{"formula": "Ru1 Si3 W2", "sg": "P1, No. 1", "xc": "r2SCAN", "cell volume per atom [Å³ per atom]": 14}
{"formula": "ZrZnBi2", "sg": "P2/m", "xc": "PET-MAD, harmonic, on a structure that the potential relaxed and DFT didn't", "lowest Γ-point optical phonon frequency from a machine-learned potential (negative if imaginary) [cm-1]": 5, "ω_max(Γ) (MLIP, no LO-TO splitting) [cm-1]": 237, "phonon ω_min over cell-doubling q (ML potential, < 0 if imaginary) [cm-1]": -36, "most negative phonon frequency (MLIP, 0 if no imaginary modes) [cm-1]": -36, "upper limit of the phonon spectrum predicted by an ML potential [cm-1]": 241}
{"formula": "Co1 O6 Pd2 Zr1", "sg": "P-1, No. 2", "xc": "r2SCAN", "largest site-resolved magnetic moment [Bohr magnetons]": 2.58, "magnetization [T]": 0.00, "energy by which FM order is favored over the best competing order [meV per magnetic atom]": -8}
{"formula": "Na1 Ni5 O15 Sr5", "sg": "C2, No. 5", "xc": "r²SCAN+U", "net spin moment [μB per atom]": 0.0}
{"formula": "NaMnNbO3", "sg": "P3m1", "xc": "r²SCAN+U, by a search for non-collinear orders", "net moment μ_net with unconstrained spin directions [μB per formula unit]": 0.00}
{"formula": "B1 Ga2", "sg": "P2/m, No. 10", "xc": "r2SCAN", "formation enthalpy [eV atom⁻¹]": 0.1}
{"formula": "Bi4 Se5", "sg": "P4/mmm, No. 123", "xc": "r²SCAN+rVV10", "cell volume per atom [Å³ per atom]": 29}
{"formula": "Co1 Ga1 Ni3 Ti2 Zn1", "sg": "R3m, No. 160", "xc": "r2SCAN", "largest site-resolved magnetic moment [Bohr magnetons]": 1.41, "magnetization [T]": 0.00, "magnitude of the spin polarization at the Fermi level [%]": 0.00, "energy by which FM order is favored over the best competing order [meV per magnetic atom]": -23}
{"formula": "FeScO3", "sg": "Cm", "xc": "r2SCAN", "net spin moment [μB per atom]": 0.0}
{"formula": "lithium iron(III) pyrophosphate (LiFeP2O7)", "sg": "P-1, No. 2", "xc": "r²SCAN+U", "compression modulus [GPa]": 131}
{"formula": "half-Heusler lithium zinc antimonide", "xc": "G0W0 with spin-orbit coupling", "computed bandgap [eV]": 1.0}
{"formula": "O5 Pt3 Rh1", "sg": "P2/m, No. 10", "xc": "r²SCAN+rVV10", "computed bandgap [eV]": 0.0}
{"formula": "Si3 W4", "sg": "P4/nmm, No. 129", "xc": "r2SCAN", "density ρ [g/cc]": 13.58, "formation energy with respect to competing phases [meV/atom]": 128, "E_coh [eV atom⁻¹]": 6.63, "density of states at the Fermi energy [per eV per atom]": 0.25}
{"formula": "Ar1 F3 Y1", "sg": "P21, No. 4", "case": "spin-restricted", "xc": "r²SCAN+rVV10", "cell volume per atom [Å³ per atom]": 19}
{"formula": "Al5As4P", "sg": "I-4m2", "xc": "r²SCAN+rVV10", "computed bandgap [eV]": 1.7}
{"formula": "Mg2 Mo1 O4", "sg": "Fd-3m, No. 227", "xc": "r2SCAN", "formation enthalpy [eV atom⁻¹]": -2.4}